Calculated properties

When an isolated neutral Rh–Tl atom pair (lowest unrestricted SCF solution located) is calculated with scalar-relativistic r²SCAN, the N_α − N_β at R = 1.8 Å is 0.00, the N_α − N_β at R = 2.2 Å is 2 and the N_α − N_β at R = 2.4 Å is 2.

When Mg on Rh's site at the top of the slip by 1/6[11-2] on (111) in Rh (space group Fm-3m) is calculated with r2SCAN (remark: not checked against measurements), the segregation energy at the site closest to the fault plane (negative = bound) is -0.116 eV and the Δγ per 1% of sites (dilute random solution estimate) is -7.3 mJ/m².

We ran r²SCAN+rVV10 on the reaction Si-H + HCl → Si-Cl + H2 of one molecule with one Si-H bond in a-SiC:H with 42 at.% H (modeled as Si₄₀C₄₄H₆₀) (at one 1.51 Å bond picked as typical, with the attacked Si bonded to 1 H and 3 C, and the leaving H to 1 Si, at the transition state) (remark: the glass is a bond-switching model) and found that its QTAIM charge of the attacked Si center is 2.68 e, its Bader effective charge of the departing H atom is -0.19 e, its net Bader charge on the reacting molecule's Cl is -0.71 e and its AIM charge on the hydrogen atom being transferred is 0.13 e.

We ran transition-state theory on rev-vdW-DF2//r²SCAN+rVV10 on C6H6 adsorbed on bare Ru(0001) surface (A = 1.01 nm², P = 10 Pa) (remark: this method missed its lab check on desorption) and found that its log10 θ_eq of the intact molecule at 250 °C, neglecting reactions is 0.0.

We ran rev-vdW-DF2 on breakdown of CH₂CCHCCH already adsorbed on Ni/Si-terminated NiSi(111) into CH₂CCHC* and CH* (remark: this method missed its lab check; the saddle has no imaginary mode on a rigid slab; a much lower path may exist) and found that its E_a from the adsorbed reactant is 2.04 eV and its apparent activation barrier, referenced to the gas-phase reactant is -2.34 eV.

When the reaction TaO(OH)₃⁺(g) → TaO(OH)₂(g) + OH⁺(g) is calculated with ωB97M-V//ωB97X-D3(BJ) (remark: not checked against measurements), the dissociation energy at 0 K is 8.42 eV.

We ran harmonic transition-state theory on rev-vdW-DF2 on H atom transfer from adsorbed SiHF to the Si-terminated NbSi₂(101̄2) surface, leaving SiF* (remark: this method missed its lab check on barriers; the surface itself rearranges) and found that its log10 of the forward rate coefficient in s⁻¹ at 200 °C is 12.4, its log10 of the forward rate coefficient in s⁻¹ at 300 °C is 12.6 and its log10 of the forward rate coefficient in s⁻¹ at 400 °C is 12.7.

We ran RPBE ΔSCF on r²SCAN+rVV10 geometries on a surface Si atom (bonded to 2 Co and 3 Si, and to F of the adsorbate; level with the adsorbate-free surface's top heavy atom) beside reacted F2 (split into 2 × F (on Si)) on clean CoSi₂(111) surface with Si–Co–Si trilayer termination (θ = 0.91 nm⁻²) (remark: its lab check passed, but had no case like this; other products may be lower) and found that its E_B(Si 2p3/2) (E_F = 0, calibrated to one experimental line) is 99.88 eV and its Si 2p3/2 core-level shift with respect to the substrate line is 0.38 eV.